First-principles data

r2SCAN+rVV10 predicts that Ruddlesden-Popper Sr$_{5}$Ti$_{4}$O$_{13}$ with 4 Sr replaced by Pb per 2 formula units (stress-free P$\bar{1}$ cell, most stable atomic arrangement found) (remark: not checked against measurements) has an effective number of neighbours coordinating strontium of 11.7, a maximum atomic displacement of Sr relative to its ideal position of 0.17 Å, an average length of the bonds to titanium of 1.941 Å, a minimum bond length around Ti of 1.802 Å, an effective number of neighbours coordinating titanium of 5.6 and a maximum atomic displacement of Ti relative to its ideal position of 0.23 Å.